Simulation summary

At the DFT-PBEsol level, the (100) Au1 Si2 Y2 surface (P4/mbm) (6.8 Å thick film) shows a vacuum work function of 3.21 eV.

According to DFT-PBEsol, the (010) surface of Sc2CoSiGe (C2/m) (7.8 Å film) has a vacuum work function of 4.14 eV.